Simulation summary

| Formula | Symmetry | Case | Functional | Remark | Result |
|---|---|---|---|---|---|
| MgCuO₂ | I4mm | constrained to the MgSnO₂ lattice | r²SCAN+D3(BJ) | - | C44 -5.55 GPa |
| Ge₄SO₇ | R3 | - | DFT (PBEsol) | - | electron effective mass 0.32 m_e |
| Al7N5As2 | R3m | - | DFT (PBEsol) | - | density of states within about 0.4 eV of the Fermi energy 0.179 states/eV per atom |
| Zr2WTi2C5 | R-3m | R-3m order with 25% unlike pairs | DFT (PBEsol) | - | formation enthalpy -0.7 eV atom⁻¹ |
| CsScZnF₆ | P312 | - | SevenNet-0 (machine-learned potential) | - | bulk modulus K 28 GPa |
| Ca₂MgO₃ | P3̄m1 | - | WC | - | electron effective mass 0.66 m_e |
| La₃PtPd₈ | R3̄m | - | AM05 | - | density of states within about 0.4 eV of the Fermi energy 0.592 states/eV per atom |
| molysite (FeCl3) | R-3 | - | DFT (r2SCAN) | not the ground state | total magnetic moment per atom 1.2 μ_B/atom |
| VRuCu₂ | P4/mmm | - | TM | - | total magnetic moment per atom 0.2 μ_B/atom |
| Co₄IrAl₅ | P4/mmm | - | DFT (r2SCAN) | doubtful | spin polarization near the Fermi level -7.75 %; highest spin moment of any atom 0.537 μB |
| BiO2 | C2/c | - | DFT (r2SCAN) | - | direction-averaged hole mass mh (harmonic mean) 2.034 m_e |
| TaCoGe | P4₂22 | - | MACE-MPA-0 (machine-learned potential) | - | mean atomic volume 16 A^3/atom |